Computed values

With WC, we obtain for ordered Hg0.5Mg0.5Se0.75Te0.25 (P-4m2, no. 115) a cell volume per atom of 29.2 A^3/atom.

With HSE, we obtain for ordered LiGaSe0.5S0.5Te (P1, no. 1) a cell volume per atom of 25.6 A^3/atom.

With PET-MAD-S 1.6 (machine-learned potential), we obtain for CsNaI2 (P4/nmm) a cell volume per atom of 47.3 A^3/atom.

Calculations on OsCs2O2F4 (C2/m, no. 12) (uniaxial strain ε = -1.2% along [001]) with GGA-PBEsol yield a cell volume per atom of 18.5 A^3/atom.

Calculations on Al2GaP2Sb (I-4m2, no. 119) (under 2 GPa) with GGA-PBEsol yield a cell volume per atom of 22.4 A^3/atom.

With GGA-PBEsol, we obtain for AlZnPS (R3m, no. 160) a cell volume per atom of 19.8 A^3/atom.

With SevenNet-l3i5 (machine-learned potential), we obtain for ordered K0.5Rb0.5IO3 (Pm, no. 6) a cell volume per atom of 19.2 A^3/atom.

Calculations on TiMoCu (P4/nmm) (-1.5% biaxial strain in the (100) plane) with PET-MAD-S 1.6 (machine-learned potential) yield a cell volume per atom of 14.3 A^3/atom.